DFT results

We ran DFT (r2SCAN) on RbBaSiO3(OH) [P21] and found that its mean Bader basin volume (Rb) is 24.6 Å³, its mean Bader basin volume (Ba) is 25.9 Å³, its mean Bader basin volume (H) is 1.5 Å³, its mean Bader basin volume (Si) is 3.0 Å³ and its mean Bader basin volume (O) is 18.0 Å³.
We ran r2SCAN+rVV10 on Ba6IrS2I3 [C2/m] and found that its mean Bader basin volume (Ba) is 29.8 Å³, its mean Bader basin volume (Ir) is 45.2 Å³, its mean Bader basin volume (S) is 37.4 Å³ and its mean Bader basin volume (I) is 52.6 Å³.
When Sc2NiAg [P4/mmm] is calculated with DFT (r2SCAN), the mean Bader basin volume (Sc) is 11.5 Å³, the mean Bader basin volume (Ni) is 23.0 Å³ and the mean Bader basin volume (Ag) is 25.3 Å³.
When Cs2NaGaCl6 [P-3m1] is calculated with r2SCAN+rVV10, the mean Bader basin volume (Cs) is 37.9 Å³, the mean Bader basin volume (Na) is 8.3 Å³, the mean Bader basin volume (Ga) is 9.1 Å³ and the mean Bader basin volume (Cl) is 31.4 Å³.
We ran DFT (r2SCAN) on Y4Co2InGe4 [C2/m] and found that its mean Bader basin volume (Y) is 16.0 Å³, its mean Bader basin volume (Co) is 15.6 Å³, its mean Bader basin volume (In) is 28.8 Å³ and its mean Bader basin volume (Ge) is 23.7 Å³.
When NiRhPd [I4mm] is calculated with DFT (r2SCAN), the mean Bader basin volume (Ni) is 10.5 Å³, the mean Bader basin volume (Rh) is 14.5 Å³ and the mean Bader basin volume (Pd) is 14.8 Å³.
We ran DFT (r2SCAN) on YbRe3O12 [P63/m] and found that its mean Bader basin volume (Yb) is 11.6 Å³, its mean Bader basin volume (Re) is 11.8 Å³ and its mean Bader basin volume (O) is 16.6 Å³.
When PdAgAuBi [F-43m] is calculated with DFT (r2SCAN), the mean Bader basin volume (Pd) is 18.5 Å³, the mean Bader basin volume (Ag) is 17.1 Å³, the mean Bader basin volume (Au) is 21.0 Å³ and the mean Bader basin volume (Bi) is 20.8 Å³.
We ran DFT (r2SCAN) on Pt14AgSb [Cmmm] and found that its mean Bader basin volume (Pt) is 16.1 Å³, its mean Bader basin volume (Ag) is 13.7 Å³ and its mean Bader basin volume (Sb) is 14.9 Å³.
We ran r2SCAN+rVV10 on TlAgTcBr6 [P312] and found that its mean Bader basin volume (Tl) is 32.0 Å³, its mean Bader basin volume (Ag) is 20.3 Å³, its mean Bader basin volume (Tc) is 14.0 Å³ and its mean Bader basin volume (Br) is 35.8 Å³.
We ran r2SCAN+rVV10 on Sn2SiS4 [P21/c] and found that its mean Bader basin volume (Sn) is 25.4 Å³, its mean Bader basin volume (Si) is 5.5 Å³ and its mean Bader basin volume (S) is 30.0 Å³.
We ran r2SCAN+rVV10 on Zn2PaBr8 [C2/m] and found that its mean Bader basin volume (Zn) is 13.4 Å³, its mean Bader basin volume (Pa) is 20.8 Å³ and its mean Bader basin volume (Br) is 39.2 Å³.
When YRhSb2 [P4/nmm] is calculated with DFT (r2SCAN), the mean Bader basin volume (Y) is 16.0 Å³, the mean Bader basin volume (Rh) is 19.6 Å³ and the mean Bader basin volume (Sb) is 28.2 Å³.
We ran r2SCAN+rVV10 on Ba2ZnSbS5 [Cmc21] and found that its mean Bader basin volume (Ba) is 25.7 Å³, its mean Bader basin volume (Zn) is 13.6 Å³, its mean Bader basin volume (Sb) is 18.1 Å³ and its mean Bader basin volume (S) is 28.9 Å³.
We ran DFT (r2SCAN) on SrIr2In3 [Cmcm] and found that its mean Bader basin volume (Sr) is 20.0 Å³, its mean Bader basin volume (Ir) is 24.8 Å³ and its mean Bader basin volume (In) is 21.3 Å³.
When Mn2RhS4 [P4122] is calculated with DFT (r2SCAN), the mean Bader basin volume (Mn) is 12.0 Å³, the mean Bader basin volume (Rh) is 14.0 Å³ and the mean Bader basin volume (S) is 22.5 Å³.
When Ca2Zn3InAl4 [P-4m2] is calculated with DFT (r2SCAN), the mean Bader basin volume (Ca) is 14.7 Å³, the mean Bader basin volume (Zn) is 25.5 Å³, the mean Bader basin volume (In) is 28.6 Å³ and the mean Bader basin volume (Al) is 16.9 Å³.
When HfSnAs2 [P-6m2] is calculated with DFT (r2SCAN), the mean Bader basin volume (Hf) is 14.6 Å³, the mean Bader basin volume (Sn) is 23.2 Å³ and the mean Bader basin volume (As) is 27.3 Å³.
When Na2MgPt2O6 [C2/m] is calculated with DFT (r2SCAN), the mean Bader basin volume (Na) is 8.2 Å³, the mean Bader basin volume (Mg) is 4.6 Å³, the mean Bader basin volume (Pt) is 13.0 Å³ and the mean Bader basin volume (O) is 13.9 Å³.
When CoRu5Ga6 [Immm] is calculated with DFT (r2SCAN), the mean Bader basin volume (Co) is 12.1 Å³, the mean Bader basin volume (Ru) is 16.3 Å³ and the mean Bader basin volume (Ga) is 11.0 Å³.
When Zr2Cu3Zn4 [Fmmm] is calculated with DFT (r2SCAN), the mean Bader basin volume (Zr) is 15.2 Å³, the mean Bader basin volume (Cu) is 13.6 Å³ and the mean Bader basin volume (Zn) is 15.9 Å³.
We ran DFT (r2SCAN) on Mg3AgBi [P21/m] and found that its mean Bader basin volume (Mg) is 8.7 Å³, its mean Bader basin volume (Ag) is 35.8 Å³ and its mean Bader basin volume (Bi) is 55.4 Å³.
When Li4RhGeO6 [C2] is calculated with DFT (r2SCAN), the mean Bader basin volume (Li) is 2.9 Å³, the mean Bader basin volume (Rh) is 10.7 Å³, the mean Bader basin volume (Ge) is 6.1 Å³ and the mean Bader basin volume (O) is 12.7 Å³.
We ran DFT (r2SCAN) on Y2RhGe2 [C2/m] and found that its mean Bader basin volume (Y) is 16.0 Å³, its mean Bader basin volume (Rh) is 23.0 Å³ and its mean Bader basin volume (Ge) is 24.0 Å³.
We ran DFT (r2SCAN) on BaMn2Ga9 [P6/mmm] and found that its mean Bader basin volume (Ba) is 27.5 Å³, its mean Bader basin volume (Mn) is 13.0 Å³ and its mean Bader basin volume (Ga) is 19.1 Å³.
We ran DFT (r2SCAN) on Mg3Zr13 [Amm2] and found that its mean Bader basin volume (Mg) is 8.4 Å³ and its mean Bader basin volume (Zr) is 26.6 Å³.
We ran r2SCAN+rVV10 on C14H18Cl2N2Pt [P21/c] and found that its mean Bader basin volume (N) is 11.7 Å³, its mean Bader basin volume (H) is 6.1 Å³, its mean Bader basin volume (Pt) is 20.5 Å³, its mean Bader basin volume (C) is 10.3 Å³ and its mean Bader basin volume (Cl) is 30.2 Å³.
We ran r2SCAN+U on Ba2Cu2P2Te2O13 [C2/c] and found that its mean Bader basin volume (Ba) is 23.6 Å³, its mean Bader basin volume (Cu) is 10.7 Å³, its mean Bader basin volume (P) is 2.8 Å³, its mean Bader basin volume (Te) is 16.4 Å³ and its mean Bader basin volume (O) is 14.4 Å³.
When CsKSnSeS2 [C2/m] is calculated with r2SCAN+rVV10, the mean Bader basin volume (Cs) is 39.0 Å³, the mean Bader basin volume (K) is 22.8 Å³, the mean Bader basin volume (Sn) is 19.5 Å³, the mean Bader basin volume (Se) is 44.8 Å³ and the mean Bader basin volume (S) is 37.2 Å³.
When Na2Au2Zn [Immm] is calculated with DFT (r2SCAN), the mean Bader basin volume (Na) is 9.9 Å³, the mean Bader basin volume (Au) is 33.0 Å³ and the mean Bader basin volume (Zn) is 21.6 Å³.
When Rb3Cu2VCl9 [P-3m1] is calculated with r2SCAN+U+rVV10, the mean Bader basin volume (Rb) is 25.6 Å³, the mean Bader basin volume (Cu) is 11.1 Å³, the mean Bader basin volume (V) is 9.4 Å³ and the mean Bader basin volume (Cl) is 26.9 Å³.
When Y6Sc2Zn [P42/mnm] is calculated with DFT (r2SCAN), the mean Bader basin volume (Y) is 25.7 Å³, the mean Bader basin volume (Sc) is 37.0 Å³ and the mean Bader basin volume (Zn) is 35.1 Å³.